DFT results

Formula & Space group & Functional & Volume [Å³ per atom] \\
\hline
Pu$_{3}$LiCs$_{4}$O$_{12}$ & #42 & r²SCAN & 17.4 \\
CeBr$_{2}$Cl$_{6}$ & #15 & r2SCAN+rVV10 & 31.6 \\
Rh$_{4}$Mn$_{3}$Sb & #139 & r²SCAN & 14.7 \\
Pu$_{2}$LaLiN$_{4}$ & #63 & r²SCAN & 14.2 \\